Simulation summary

At the RPBE level, intergranular self-diffusion of titanium along the (11-21)[1-100] symmetrical tilt boundary in its hcp phase (remark: the same calculation in r2SCAN missed its lab check; not relaxed in its magnetic state) shows a formation energy of the Ti self-interstitial of 1.91 eV.